DFT results

Hf2Pt3 (No. 139) was studied in r²SCAN, where its Bader partial charge averaged over Hf sites equals 1.90 e and its Bader partial charge averaged over Pt sites equals -1.27 e.
Within r²SCAN, LaSc4Cu5 (No. 123) is found to have a Bader partial charge averaged over La sites of 1.00 e, a Bader partial charge averaged over Sc sites of 1.49 e and a Bader partial charge averaged over Cu sites of -1.40 e.